Computed values

crystal & space group & theory & E$_{f}$ [eV per atom] \\
\hline
intermetallic YAu$_{4}$ & I4/m & r²SCAN & -0.62 \\
FeMoSbO$_{6}$ & P4$_{2}$nm & r²SCAN+U & -1.78 \\
Sr$_{3}$Mn$_{2}$O$_{6}$ (strontium manganese oxide) & I4/mmm & r²SCAN+U & -2.68 \\
FeSb$_{2}$O$_{3}$Br$_{2}$ & P-1 & r²SCAN+U+rVV10 & -1.29 \\